crystal, symmetry, system, functional, remark, result
RbTl2PaCl8, "P2/m, no. 10", -, r²SCAN+rVV10, -, E_form -1.85 eV/atom
Si2Se, "Cmcm, no. 63", "Sb replacing Se, in the growth that favours it most", r²SCAN+rVV10 with HSE06 band edges, further charges may be stable, defect formation energy E^f for a mid-gap Fermi level 0.80 eV